{"formula": "Os (osmium)", "sg": "P6_3/mmc", "case": "Ir impurity", "xc": "RPBE on r²SCAN geometries", "remark": "the same calculation in r2SCAN missed its lab check on differences between solutes", "Q_vac (equilibrium, from the most stable site) [eV]": 5.91}